Calculated properties

formula, symmetry, system, theory, remark, result
wurtzite ZnO, P63mc, "P on O's site, net spin 0 μB at charge +1 and 1 μB at charge 0", HSE06 hybrid DFT, "one charge is never the lowest (negative U); a lower electronic state was found; one vibration describes it poorly; such barriers missed their lab check, and real ones can be far lower", classical capture barrier from the configuration-coordinate curves (electron capture at charge +1) 0.45 eV; classical capture barrier from the configuration-coordinate curves (hole capture at charge 0) 0.00 eV
TaB2, No. 191, "V_Ta–F complex, 1 B neighboring F, with off-lattice displacement of host B", r2SCAN meta-GGA, "not checked against measurements; the real crystal is probably full of vacancies, unlike this ideal one", "binding energy of interstitial F to the vacancy (positive if they attract, without zero-point energy) 3.61 eV; binding energy of interstitial F to the vacancy (positive if they attract, with zero-point energy) 3.60 eV"
first intermediate in the aqueous cleavage of the Si-H bond of SiH2(NH2)-H (a cluster model of hydrogen-rich nitride or polysilazane) by HF2⁻, -, "3 further explicit waters, etchant at 1 mol/L, associative path; at this point: adduct", B3LYP-D4/C-PCM, -, Si-H distance (bond to the leaving group) 1.482 Å; Si-F distance (new bond) 1.756 Å; angle between the new bond and the bond to the leaving group 94 degrees
"layered hexagonal phase of AlN containing boron at 4.17% and lutetium at 4.17% of the cation sites, constrained to stay flat", -, "stress-free, Al44B2Lu2N48 SQS supercell, one configuration", r²SCAN+rVV10, -, mean Bader charge of Al 2.52 e; mean Bader charge of B 2.21 e; mean Bader charge of Lu 1.91 e; mean Bader charge of N -2.48 e